| Formula | Case | Theory | Remark | A_iso(⁶⁹Ga) [MHz] | ⁶⁹Ga hyperfine tensor principal component with the smallest absolute value [MHz] | Gallium-69 principal hyperfine parameter A of intermediate magnitude [MHz] | ⁶⁹Ga HFC tensor principal value of greatest magnitude [MHz] |
|---|---|---|---|---|---|---|---|
| amorphous In-Ga-Zn oxide (In:Ga:Zn = 1:3:2) | Ga atom (neighbours O at 1.82, 1.89, 1.89 and 1.91 Å; nearest metal Zn at 2.76 Å; 2.76 Å from the defect) at interstitial H (charge 0; as H on metal; nearest metals Zn at 1.7 Å, Ga at 2.8 Å, Ga at 2.8 Å, Zn at 3.0 Å and Zn at 3.1 Å) | LAK on r2SCAN geometries | a learned potential made the glass; the structure isn't a minimum in HSE06; the isotropic part lacks core polarization; this form is never the stable one in HSE06 | -20.9 | -20.3 | -20.9 | -21.5 |
| amorphous Ga-Zn oxide (Ga:Zn = 1:1) | Ga atom (neighbours O at 1.84, 1.90 and 1.91 Å; nearest metal Zn at 2.74 Å; 1.82 Å from the defect) with the most spin in its sphere at an O vacancy (charge +1; the missing O was bonded to 2 Ga and 1 Zn; nearest metals Zn at 1.5 Å, Ga at 1.8 Å, Ga at 3.0 Å, Ga at 3.1 Å and Ga at 3.3 Å) | LAK on r2SCAN geometries | not checked against measurements; a learned potential made the glass; the isotropic part lacks core polarization; this form is never the stable one in HSE06 | 2291 | 2223 | 2225 | 2426 |
| a-In–Ga–Zn–O with cation ratio In:Ga:Zn = 2:3:1 | Ga atom (neighbours O at 1.82, 1.83 and 1.86 Å; nearest metal Ga at 3.03 Å; 1.84 Å from the defect) with the most spin in its sphere at an O vacancy (charge +1; the missing O was bonded to 1 In and 2 Ga; nearest metals Ga at 1.8 Å, In at 1.9 Å, Ga at 2.8 Å, Ga at 3.2 Å and Ga at 3.6 Å) | r²SCAN | not checked against measurements; a learned potential made the glass; this method's Ga and In couplings were 30 to 70% too small in two measured radicals; the isotropic part lacks core polarization; this form is never the stable one in HSE06 | 1088 | 1031 | 1033 | 1200 |
| amorphous In-Ga oxide (In:Ga = 1:5) | Ga atom (neighbours O at 1.84, 1.86, 1.87 and 1.88 Å; nearest metal Ga at 3.09 Å; 3.85 Å from the defect) at an O vacancy (charge +1; the missing O was bonded to 3 Ga; nearest metals Ga at 1.7 Å, Ga at 2.7 Å, Ga at 2.7 Å, Ga at 3.2 Å and Ga at 3.3 Å) | r²SCAN | not checked against measurements; a learned potential made the glass; this method's Ga and In couplings were 30 to 70% too small in two measured radicals; the isotropic part lacks core polarization; this form is never the stable one in HSE06 | 41.7 | 40.4 | 41.3 | 43.3 |
| amorphous gallium zinc oxide with an atomic Ga:Zn ratio of 2:1 | Ga atom (neighbours O at 1.89, 1.92, 1.94 and 2.03 Å; nearest metal Ga at 2.96 Å; 1.88 Å from the defect) with the most spin in its sphere at an O vacancy (charge +1; the missing O was bonded to 3 Ga; nearest metals Ga at 1.6 Å, Ga at 1.8 Å, Ga at 1.9 Å, Ga at 3.3 Å and Zn at 3.5 Å) | HSE06 on r2SCAN geometries | not checked against measurements; a learned potential made the glass; it may ionize in a larger cell; this method's Ga and In couplings were 30 to 70% too small in two measured radicals; the isotropic part lacks core polarization; this form is never the stable one in HSE06 | 1469 | 1422 | 1425 | 1559 |
| amorphous Ga2O3 (a-Ga2O3) | Ga atom (neighbours O at 1.83, 1.85 and 1.94 Å; nearest metal Ga at 3.06 Å; 1.91 Å from the defect) with the most spin in its sphere at an O vacancy (charge +1; the missing O was bonded to 3 Ga; nearest metals Ga at 1.9 Å, Ga at 2.2 Å, Ga at 2.6 Å, Ga at 2.7 Å and Ga at 2.9 Å) | r²SCAN | not checked against measurements; a learned potential made the glass; this method's Ga and In couplings were 30 to 70% too small in two measured radicals; the isotropic part lacks core polarization; this form is never the stable one in HSE06 | 2946 | 2876 | 2877 | 3084 |
| a-In–Ga–Zn–O with cation ratio In:Ga:Zn = 1:4:1 | Ga atom (neighbours O at 1.86, 1.91, 1.92, 1.94 and 1.98 Å; nearest metal Zn at 2.74 Å; 4.76 Å from the defect) at an O vacancy holding one H (charge 0; as H on metal; the missing O was bonded to 1 In and 3 Ga; nearest metals Ga at 1.8 Å, Ga at 2.0 Å, Ga at 2.4 Å, In at 2.5 Å and Ga at 3.3 Å) | LAK on r2SCAN geometries | not checked against measurements; a learned potential made the glass; the isotropic part lacks core polarization; this form is never the stable one in HSE06 | 46.1 | 43.0 | 43.4 | 52.0 |
| amorphous In-Ga oxide (In:Ga = 1:2) | Ga atom (neighbours O at 1.84, 1.94, 1.95 and 1.97 Å; nearest metal Ga at 2.68 Å; 1.86 Å from the defect) at an O vacancy (charge +1; the missing O was bonded to 3 Ga; nearest metals Ga at 1.6 Å, Ga at 1.9 Å, Ga at 2.2 Å, In at 3.2 Å and Ga at 3.7 Å) | LAK on r2SCAN geometries | not checked against measurements; a learned potential made the glass; the isotropic part lacks core polarization; this form is never the stable one in HSE06 | 687 | 646 | 647 | 768 |
| a-InGaZnO4 (cooling rate 3 K/ps) | Ga atom (neighbours O at 1.81, 1.83, 1.86 and 1.89 Å; nearest metal Zn at 2.68 Å; 3.72 Å from the defect) at an O vacancy (charge +1; the missing O was bonded to 2 Ga and 1 Zn; nearest metals Ga at 1.8 Å, Zn at 2.0 Å, Ga at 2.6 Å, Ga at 3.0 Å and Zn at 3.5 Å) | LAK on r2SCAN geometries | not checked against measurements; a learned potential made the glass; the isotropic part lacks core polarization; this form is never the stable one in HSE06 | 62.9 | 60.5 | 61.1 | 67.2 |
| amorphous Ga-Zn oxide (Ga:Zn = 5:1) | Ga atom (neighbours O at 1.83, 1.86, 1.87 and 1.90 Å; nearest metal Ga at 2.97 Å; 4.62 Å from the defect) at an O vacancy holding one H (charge 0; as H on metal; the missing O was bonded to 3 Ga; nearest metals Ga at 1.7 Å, Ga at 1.8 Å, Ga at 2.0 Å, Ga at 3.2 Å and Ga at 3.5 Å) | LAK on r2SCAN geometries | not checked against measurements; a learned potential made the glass; the isotropic part lacks core polarization; this form is never the stable one in HSE06 | 114 | 110 | 111 | 122 |
| a-In–Ga–Zn–O with cation ratio In:Ga:Zn = 3:1:2 | Ga atom (neighbours O at 1.85, 1.87 and 1.89 Å; nearest metal Zn at 2.89 Å; 1.78 Å from the defect) with the most spin in its sphere at an O vacancy holding one H (charge 0; as H on metal; the missing O was bonded to 3 In and 1 Ga; nearest metals Zn at 1.7 Å, Ga at 1.8 Å, In at 2.5 Å, Zn at 2.9 Å and Zn at 3.5 Å) | r²SCAN | not checked against measurements; a learned potential made the glass; this method's Ga and In couplings were 30 to 70% too small in two measured radicals; the isotropic part lacks core polarization; this form is never the stable one in HSE06 | 1537 | 1474 | 1476 | 1660 |
| amorphous Ga-Zn oxide (Ga:Zn = 1:5) | Ga atom (neighbours O at 1.80, 1.84, 1.89 and 1.89 Å; nearest metal Zn at 2.65 Å; 3.98 Å from the defect) at an O vacancy holding one H (charge 0; as H on metal; the missing O was bonded to 4 Zn; nearest metals Zn at 1.8 Å, Zn at 1.8 Å, Zn at 2.2 Å, Zn at 2.7 Å and Zn at 3.3 Å) | HSE06 on r2SCAN geometries | not checked against measurements; a learned potential made the glass; it may ionize in a larger cell; this method's Ga and In couplings were 30 to 70% too small in two measured radicals; the isotropic part lacks core polarization; this form is never the stable one in HSE06 | 94.0 | 91.0 | 91.0 | 101 |